Crystal & Method & Remark & Minimum adatom–Co distance in the ground-state adsorption geometry [Å] & Perpendicular height over the clean surface's highest atom, in the most favorable site [Å] & Bader charge in the ground-state adsorption site [e] & abs(μ_spin) on the adatom (Hirshfeld, lowest site) [μB] \\
\hline
lone Cu adatom on the Mn-alloyed Co(0001) surface, with Mn in 25% of top-layer sites & RPBE & the added element's arrangement is assumed & 2.44 & 1.55 & -0.06 & 0.12 \\